At the LDA level, Pca2₁ Hf0.5Zr0.5O2 with Ba on 6.25% and Nb on 12.5% of the cation sites (fully relaxed, one Hf13Zr13Nb4Ba2O64 special quasirandom structure (SQS), single-domain, x_1 along the long axis and x_3 along P, with P referenced to fluorite) (remark: not checked against measurements) shows a piezoelectric stress coefficient e33 of -1.51 C m⁻², a piezoelectric stress coefficient e31 of -1.69 C m⁻², a piezoelectric stress coefficient e32 of -2.01 C m⁻², a piezoelectric stress coefficient e15 of -0.22 C m⁻² and a piezoelectric stress coefficient e24 of 0.69 C m⁻².

According to RPBE//rev-vdW-DF2, CCCHO adsorbed on the Rh (100) facet (remark: the same calculation in rev-vdW-DF2 missed its lab check) has a formation energy relative to CH4(g), H2O(g) and H2(g) of 4.96 eV.

At the G0W0@ωB97X-D3(BJ)//ωB97X-D3(BJ) level, gaseous Fe(acac)3 (name: tris(acetylacetonato)iron) (remark: not checked against measurements) shows a binding energy of occupied level 13 counted down from the HOMO, degenerate levels counted once of 12.7 eV, a binding energy of occupied level 14 counted down from the HOMO, degenerate levels counted once of 12.8 eV, a binding energy of occupied level 15 counted down from the HOMO, degenerate levels counted once of 12.9 eV, a binding energy of occupied level 16 counted down from the HOMO, degenerate levels counted once of 13.4 eV, a binding energy of occupied level 17 counted down from the HOMO, degenerate levels counted once of 13.5 eV and a binding energy of occupied level 18 counted down from the HOMO, degenerate levels counted once of 14.0 eV.

According to rev-vdW-DF2, the band of the antisymmetric deformation of SiH3 bonded to Si (2 modes per cell) at the reacting site after the step SiH3Cl(g) → SiH3* + Cl* (at two bonded surface atoms (bare Si and bare Si)) on otherwise H-terminated Si(110) (A_cell = 1.3 nm²) (remark: not checked against measurements; the product may have lower forms) has a surface-normal component of the infrared intensity per cell of 2.5 km/mol.